WNi4 (I4/m), r²SCAN geometry by HSE06 + Boltzmann transport with a constant relaxation time (remark: the same calculation in r2SCAN missed its lab check on Hall coefficients for a constant mean free path) -> ordinary Hall coefficient for B ∥ a and ω_cτ ≪ 1 at 295 K (R_H < 0 for electrons) 2.44 ×10⁻¹⁰ m³/C, normal Hall coefficient at 295 K in a weak magnetic field parallel to c (negative for n-type conduction) 1.13 ×10⁻¹⁰ m³/C, low-field ordinary Hall constant at 295 K, averaged over field directions (positive if hole-like) 2.01 ×10⁻¹⁰ m³/C
h-ZrRuP (P-62m), r²SCAN geometry by r2SCAN + SOC + Boltzmann transport with a constant mean free path (remark: the same calculation in r2SCAN missed its lab check; a component's sign depends on the scattering that is assumed; so anisotropic that a polycrystal's value can lie far from the mean) -> ordinary Hall coefficient for B ∥ a and ω_cτ ≪ 1 at 295 K (R_H < 0 for electrons) 0.098 ×10⁻¹⁰ m³/C, normal Hall coefficient at 295 K in a weak magnetic field parallel to c (negative for n-type conduction) 20.3 ×10⁻¹⁰ m³/C, low-field ordinary Hall constant at 295 K, averaged over field directions (positive if hole-like) 6.82 ×10⁻¹⁰ m³/C
ScPdZn (Cmcm), geometry optimized at the r²SCAN level, axis convention a < c < b by r2SCAN + SOC + Boltzmann transport with a constant mean free path (remark: the same calculation in r2SCAN missed its lab check; the mean Hall coefficient's sign depends on the scattering that is assumed) -> ordinary Hall coefficient for B ∥ a and ω_cτ ≪ 1 at 295 K (R_H < 0 for electrons) 0.118 ×10⁻¹⁰ m³/C, ordinary Hall coefficient R_0 at 295 K in a weak field parallel to b (negative for electron-like carriers) 0.156 ×10⁻¹⁰ m³/C, normal Hall coefficient at 295 K in a weak magnetic field parallel to c (negative for n-type conduction) -0.049 ×10⁻¹⁰ m³/C, low-field ordinary Hall constant at 295 K, averaged over field directions (positive if hole-like) 0.075 ×10⁻¹⁰ m³/C
YIrSn (Pnma), r2SCAN-relaxed structure, b < a < c by r2SCAN + Boltzmann transport with a constant relaxation time (remark: this method missed its lab check on Hall coefficients for a constant mean free path; a component's sign depends on the scattering that is assumed; so anisotropic that a polycrystal's value can lie far from the mean) -> ordinary Hall coefficient for B ∥ a and ω_cτ ≪ 1 at 295 K (R_H < 0 for electrons) 7.62 ×10⁻¹⁰ m³/C, ordinary Hall coefficient R_0 at 295 K in a weak field parallel to b (negative for electron-like carriers) 2.81 ×10⁻¹⁰ m³/C, normal Hall coefficient at 295 K in a weak magnetic field parallel to c (negative for n-type conduction) 2.60 ×10⁻¹⁰ m³/C, low-field ordinary Hall constant at 295 K, averaged over field directions (positive if hole-like) 4.34 ×10⁻¹⁰ m³/C
RbHg2 (Imma), r²SCAN geometry, a < b < c setting by LAK + Boltzmann transport with a constant relaxation time (remark: the same calculation in r2SCAN missed its lab check on Hall coefficients for a constant mean free path) -> ordinary Hall coefficient for B ∥ a and ω_cτ ≪ 1 at 295 K (R_H < 0 for electrons) -5.78 ×10⁻¹⁰ m³/C, ordinary Hall coefficient R_0 at 295 K in a weak field parallel to b (negative for electron-like carriers) -8.10 ×10⁻¹⁰ m³/C, normal Hall coefficient at 295 K in a weak magnetic field parallel to c (negative for n-type conduction) -3.83 ×10⁻¹⁰ m³/C, low-field ordinary Hall constant at 295 K, averaged over field directions (positive if hole-like) -5.90 ×10⁻¹⁰ m³/C
LaAuBi2 (P4/nmm), r²SCAN geometry by PBEsol + Boltzmann transport with a constant relaxation time (remark: the same calculation in r2SCAN missed its lab check on Hall coefficients for a constant mean free path; without dispersion, so weakly bound layers or chains may lie too far apart; may not be converged; so anisotropic that a polycrystal's value can lie far from the mean) -> ordinary Hall coefficient for B ∥ a and ω_cτ ≪ 1 at 295 K (R_H < 0 for electrons) -6.56 ×10⁻¹⁰ m³/C, normal Hall coefficient at 295 K in a weak magnetic field parallel to c (negative for n-type conduction) -1.32 ×10⁻¹⁰ m³/C, low-field ordinary Hall constant at 295 K, averaged over field directions (positive if hole-like) -4.81 ×10⁻¹⁰ m³/C
Mo3Pt2N (P4132), r2SCAN structure by PBEsol + Boltzmann transport with a constant mean free path (remark: the same calculation in r2SCAN missed its lab check) -> ordinary Hall coefficient R_0 in the weak-field limit at 295 K (negative for electron-like carriers) -12.4 ×10⁻¹⁰ m³/C
LuPt2B (P6222), r²SCAN geometry by LAK + Boltzmann transport with a constant relaxation time (remark: the same calculation in r2SCAN missed its lab check on Hall coefficients for a constant mean free path; the mean Hall coefficient's sign depends on the scattering that is assumed) -> ordinary Hall coefficient for B ∥ a and ω_cτ ≪ 1 at 295 K (R_H < 0 for electrons) -6.34 ×10⁻¹⁰ m³/C, normal Hall coefficient at 295 K in a weak magnetic field parallel to c (negative for n-type conduction) 8.69 ×10⁻¹⁰ m³/C, low-field ordinary Hall constant at 295 K, averaged over field directions (positive if hole-like) -1.33 ×10⁻¹⁰ m³/C
D022 Al3Nb, r²SCAN geometry by LAK + Boltzmann transport with a constant relaxation time (remark: the same calculation in r2SCAN missed its lab check on Hall coefficients for a constant mean free path; the mean Hall coefficient's sign depends on the scattering that is assumed) -> ordinary Hall coefficient for B ∥ a and ω_cτ ≪ 1 at 295 K (R_H < 0 for electrons) -78.2 ×10⁻¹⁰ m³/C, normal Hall coefficient at 295 K in a weak magnetic field parallel to c (negative for n-type conduction) 30.3 ×10⁻¹⁰ m³/C, low-field ordinary Hall constant at 295 K, averaged over field directions (positive if hole-like) -42.1 ×10⁻¹⁰ m³/C
Y3GaC (Pm-3m), r²SCAN geometry by r2SCAN + SOC + Boltzmann transport with a constant relaxation time (remark: the same calculation in r2SCAN missed its lab check on Hall coefficients for a constant mean free path; its Fermi surface is small, so slight doping could change this greatly) -> ordinary Hall coefficient R_0 in the weak-field limit at 295 K (negative for electron-like carriers) -383 ×10⁻¹⁰ m³/C
cubic SiP2, r²SCAN geometry by r2SCAN + Boltzmann transport with a constant relaxation time (remark: this method missed its lab check on Hall coefficients for a constant mean free path; the mean Hall coefficient's sign depends on the scattering that is assumed) -> ordinary Hall coefficient R_0 in the weak-field limit at 295 K (negative for electron-like carriers) -5.48 ×10⁻¹⁰ m³/C
Li2AuTl (F-43m), r²SCAN geometry by r2SCAN + SOC + Boltzmann transport with a constant mean free path (remark: the same calculation in r2SCAN missed its lab check; the lattice has imaginary phonons at 295 K in one or more functionals) -> ordinary Hall coefficient R_0 in the weak-field limit at 295 K (negative for electron-like carriers) 0.637 ×10⁻¹⁰ m³/C
PtHg (P4/mmm), r2SCAN structure by PBEsol + Boltzmann transport with a constant relaxation time (remark: the same calculation in r2SCAN missed its lab check on Hall coefficients for a constant mean free path; the mean Hall coefficient's sign depends on the scattering that is assumed) -> ordinary Hall coefficient for B ∥ a and ω_cτ ≪ 1 at 295 K (R_H < 0 for electrons) -0.321 ×10⁻¹⁰ m³/C, normal Hall coefficient at 295 K in a weak magnetic field parallel to c (negative for n-type conduction) 1.24 ×10⁻¹⁰ m³/C, low-field ordinary Hall constant at 295 K, averaged over field directions (positive if hole-like) 0.199 ×10⁻¹⁰ m³/C
C14 Laves phase CsNa2 (P63/mmc), r2SCAN structure by HSE06 + Boltzmann transport with a constant mean free path (remark: the same calculation in r2SCAN missed its lab check) -> ordinary Hall coefficient for B ∥ a and ω_cτ ≪ 1 at 295 K (R_H < 0 for electrons) -10.8 ×10⁻¹⁰ m³/C, normal Hall coefficient at 295 K in a weak magnetic field parallel to c (negative for n-type conduction) -0.254 ×10⁻¹⁰ m³/C, low-field ordinary Hall constant at 295 K, averaged over field directions (positive if hole-like) -7.28 ×10⁻¹⁰ m³/C
NbIr (Pmma), r2SCAN structure, axes b < c < a by r2SCAN + Boltzmann transport with a constant mean free path (remark: this method missed its lab check) -> ordinary Hall coefficient for B ∥ a and ω_cτ ≪ 1 at 295 K (R_H < 0 for electrons) 0.064 ×10⁻¹⁰ m³/C, ordinary Hall coefficient R_0 at 295 K in a weak field parallel to b (negative for electron-like carriers) 1.45 ×10⁻¹⁰ m³/C, normal Hall coefficient at 295 K in a weak magnetic field parallel to c (negative for n-type conduction) 0.972 ×10⁻¹⁰ m³/C, low-field ordinary Hall constant at 295 K, averaged over field directions (positive if hole-like) 0.828 ×10⁻¹⁰ m³/C
NiGa5 (I4/mcm), r²SCAN geometry by PBEsol + Boltzmann transport with a constant relaxation time (remark: the same calculation in r2SCAN missed its lab check on Hall coefficients for a constant mean free path; the mean Hall coefficient's sign depends on the scattering that is assumed; so anisotropic that a polycrystal's value can lie far from the mean) -> ordinary Hall coefficient for B ∥ a and ω_cτ ≪ 1 at 295 K (R_H < 0 for electrons) 3.44 ×10⁻¹⁰ m³/C, normal Hall coefficient at 295 K in a weak magnetic field parallel to c (negative for n-type conduction) 3.66 ×10⁻¹⁰ m³/C, low-field ordinary Hall constant at 295 K, averaged over field directions (positive if hole-like) 3.51 ×10⁻¹⁰ m³/C